Simulation summary

r2SCAN molecular dynamics gives one impact of a neutral 25 eV Cl atom on adsorbate-free TiN(100) (incident along the normal, on a line that passes 1.08 Å from N at the top and 1.12 Å from Ti 0.2 Å below the top, slab at 0 K) (remark: one trajectory, not a mean) a maximum depth d_max of Cl below the topmost host atom (negative above it) of -0.45 Å, a minimum projectile–N distance along the trajectory of 1.74 Å and a minimum projectile–Ti distance along the trajectory of 1.57 Å.